Calculated properties

r2SCAN gives largely disordered CaRu on amorphous Al2O3 with 7 O/nm² between them (remark: a learned potential made the glass; this method failed its lab check) an effective work function (EWF) of 3.008 eV. r2SCAN gives Cr3Ta on amorphous ZrO2 (remark: a learned potential made the glass; this method failed a lab check: effective work function on HfO₂) an effective work function (EWF) of 4.036 eV.